We ran ωB97M-V//ωB97X-D3(BJ) on gaseous GaCl2(AsH3) (name: (arsine)dichlorogallium) and found that its Ga 4s share of the extra electron's orbital in the relaxed anion is 43 %, its Cl 3p share of the extra electron's orbital in the relaxed anion is 38 %, its Ga 4p share of the extra electron's orbital in the relaxed anion is 14 %, its share of the extra electron's orbital in the relaxed anion that lies outside the free atoms' occupied shells is 4 % and its root-mean-square radius of the extra electron's orbital in the relaxed anion is 2.1 Å. When the N self-interstitial in wurtzite aluminum nitride (P63mc, no. 186) (charge -2, spin 1/2, about Cs symmetry, nucleus: N with 4 Al at 1.88 to 1.91 Å, 5.12 Å from the atom with the most spin) is calculated with PBEsol on HSE06 geometries (remark: this charge is never the stable one), the isotropic ¹⁴N hyperfine coupling a is 5.18 MHz, the axial ¹⁴N hyperfine coupling b (A∥ = a + 2b) is 0.91 MHz, the quadrupole coupling eQVzz/h of ¹⁴N is -0.24 MHz and the net spin on the atom (in its Voronoi cell) is 0.019 electrons.